Computed values

HSE gives a C atom (bonded to 4 Si at 1.81 to 1.87 Å; 2.8 Å from the defect's centre; 1.5 Å into the 4H-SiC from the interface at the Si face (0001) of 4H-SiC) at interstitial H (charge -1; 0.7 Å into the amorphous SiO2 from the interface at the Si face (0001) of 4H-SiC) in a stack of 4H-SiC substrate with its polar faces covered by nitrided SiO2 (remark: one small model of the interface) a ground-state intrinsic atomic orbital charge q_IAO of C of -1.09 e.